Simulation summary

HSE06 (partly with r2SCAN force constants) + T-matrix and Boltzmann transport gives the point defect $\mathrm{Zn_{i}}$ in cubic BN (+2 charge state, excluding phonon scattering by free carriers) (remark: the same calculation in r2SCAN missed its lab check on dopants that give free carriers; the defect's scattering is probably a little low; rough, as it's largely extrapolated to long waves; from a small supercell, whose images affect the defect strongly) a κ$_{lat}$(300 K) at a defect concentration of 1×10²¹ cm⁻³ of 80.5 W/mK.
HSE06-D3(BJ)//r2SCAN+rVV10 predicts that the reaction Hf(NMe2)4 → Hf(NMe2)3* + NMe2* (dissociative adsorption) on bare Ge(100), with buckled dimers (p(2×2)) (1.28 nm² cell) (remark: r2SCAN+rVV10 missed its lab check on barriers) has a barrier height referenced to the adsorbed state of 0.36 eV, a ΔE$_{TS}$ with reactants at infinite separation as reference of -2.61 eV and a barrier for the reverse reaction of 0.21 eV.
LAK on r2SCAN geometries predicts that the O atom (of those within 4 Å) whose 1s level changes most at an O vacancy (charge +2) in non-crystalline In-Zn oxide of metal composition In:Zn = 1:2 (remark: such values missed their lab check; a learned potential made the glass; some sites aren't minima in HSE06; some sites include a lasting rearrangement of the glass) has a mean abs(C_Q) of ¹⁷O over 8 sites of 3.32 MHz, an unsigned ¹⁷O QCC (C_Q), min. over 8 sites of 1.46 MHz, an unsigned ¹⁷O QCC (C_Q), max. over 8 sites of 5.06 MHz and a variability (1 SD) in the magnitude of the ¹⁷O QCC (C_Q) across 8 sites of 1.20 MHz.
DD-RSH-CAM gives the point defect $\mathrm{Ni_{Ge}}$ in ordered Ge$_{0.25}$Si$_{0.75}$ (space group P$\bar{4}$m2) (alloy with an ordered atomic arrangement) (remark: this method missed its lab check on levels) a photoluminescence linewidth at 300 K for recombination of a conduction-band electron with the defect in charge state 0 of 0.21 eV.
DFT-r2SCAN gives wurtzite AlN doped with 16.7% Lu on the cation sites (uniform switching path through layered-hexagonal, (0001) film, ε$_{biax}$ = -2%, one quasirandom Al$_{40}$Lu$_8$N$_{48}$ cell) (remark: not checked against measurements) a ferroelectric switching barrier of 537.0 meV per formula unit, a ΔE(reversed − initial), same dopant site occupancy of 4.0 meV per formula unit and a c-axis spontaneous polarization, half the polarization change on switching of 132.2 μC/cm2.
DFT-PBEsol predicts that the point defect $\mathrm{Ni_{Ti}}$ in C54 TiSi$_2$ (space group Fddd) (remark: not checked against measurements) has a hydrostatic strain-induced shift in formation energy at ΔV/V = -1.5% of -75 meV, a hydrostatic strain-induced shift in formation energy at ΔV/V = +1.5% of 69 meV, a change in defect formation energy at -2% biaxial strain in the (001) plane of -246 meV, a change in defect formation energy at +2% biaxial strain in the (001) plane of 128 meV, a change in defect formation energy at -1% strain under uniaxial stress along [100] of -66 meV and a change in defect formation energy at +1% strain under uniaxial stress along [100] of 53 meV.
ωB97M-V//ωB97X-D3(BJ) predicts that gaseous AlMe2(SMe) (name: (methanethiolato)dimethylaluminium) (remark: not checked against measurements) has an IE_v of 9.02 eV, an ionization energy (adiabatic) of 8.56 eV, an adiabatic electron affinity (AEA) of 0.03 eV and an anion vertical detachment energy of 0.89 eV.
ωB97X-D3(BJ) predicts that the gas-phase reaction HfCl4 + Si(NH2)4 → Hf(NH2)Cl3 + SiCl(NH2)3 (second reactant: a molecular model of an amino group; surface modeled: silicon nitride) (remark: the pair has a much lower bound form, so the molecule may stay on the site instead) has a 298 K reaction entropy at 1 bar of 62.8 J/(mol K) and a zero-point energy difference (products minus reactants) of -6.1 kJ/mol.
PBEsol + defect scattering theory gives the point defect $\mathrm{Al_{Zr}}$ in Zr$_3$Al (space group Pm$\bar{3}$m) (remark: not checked against measurements) a residual resistivity per atomic percent in the dilute limit of 31.5 μΩ cm per at.%.
HSE06 on r2SCAN geometries predicts that an O atom (bonded to 1 In and 2 Ga at 1.83 to 2.24 Å) in non-crystalline In–Ga–Zn oxide with [In]:[Ga]:[Zn] = 2:3:1 (pristine structure from quench run 2) (remark: such values missed their lab check; a learned potential made the glass) has a ¹⁷O C_Q of 5.99 MHz.
DFT-PBEsol gives perovskite SrTiO3 with 5 Hf for Ti in 8 formula units (one quasi-random cell, stress-free, space group P1, pseudocubic axes a ≤ b ≤ c, single domain at 0 K and fixed strain) (remark: the same calculation in r2SCAN+rVV10 missed its lab check; the cell is polar, so this may be a frozen ferroelectric's response; omits the quantum motion that keeps real SrTiO3 non-polar) a lowest principal static k-value of 39.2, a middle eigenvalue of the static dielectric tensor of 42.8 and an ε$_{static}$ (largest eigenvalue) of 63.3.
B2GP-PLYP-D3(BJ)//ωB97X-D3(BJ) predicts that the gas-phase dissociative electron attachment e⁻ + CF3CH=CHF → CF3 + CHF=CH⁻ (parent molecule: (E)-1,3,3,3-tetrafluoropropene) (remark: not checked against measurements) has a reaction threshold energy from thermochemistry at 0 K of 3.19 eV.
HISS gives the point defect $\mathrm{N_{i}}$ in β-Si$_3$N$_4$ (space group P6$_3$/m) (total magnetic moment 1 μB for q = 0 and 0 μB for q = -1, metastable configuration at q = -1) a total mass-weighted distortion ΔQ (0/-1) of 1.02 amu^½ Å and a maximum atomic displacement between charge states 0 and -1 of 0.13 Å.
transition-state theory on RPBE with r2SCAN+rVV10's prefactor predicts that an individual copper adatom on a two-monolayer pseudomorphic silver film on W(110) (remark: not checked against measurements; the added element's arrangement is assumed; the prefactor is assumed, and may be tenfold off) has a rate per path of the adatom exchange mechanism with a surface-layer atom at 25 °C of 60000 s⁻¹, a rate per path of the adatom exchange mechanism with a surface-layer atom at 100 °C of 2.1e+06 s⁻¹, a rate per path of the adatom exchange mechanism with a surface-layer atom at 250 °C of 1.2e+08 s⁻¹ and a rate per path of the adatom exchange mechanism with a surface-layer atom at 400 °C of 1.2e+09 s⁻¹.
r2SCAN-D4//ωB97X-D3(BJ) gives the electron-impact fragmentation of TaF$_3$(OH) gas into the cation TaF$_2$(OH)⁺ and the atomic anion F⁻ (remark: not checked against measurements) a reaction threshold energy from thermochemistry at 0 K of 10.02 eV.
DFT-r2SCAN gives the point defect $\mathrm{Sn_{Al}}$ in AlN a Bader charge of the Sn atom in charge state +1 of 2.06 e and a Bader charge of the Sn atom in charge state -1 of 1.06 e.